Calculated properties

r2SCAN meta-GGA predicts that a substitutional fluorine impurity (F_O) in amorphous InGaZnO₄ prepared by melt quenching at 270 K/ps (at an O site originally bonded to Ga at 1.88 Å, In at 2.08 Å, Zn at 2.28 Å, In at 2.36 Å) (remark: a learned potential made the glass; not checked against measurements; one site in one model; in a larger cell the conduction band may take its electrons; includes a lasting rearrangement of the glass) has a transition level ε(1+/1−) measured down from the CBM of -0.60 eV.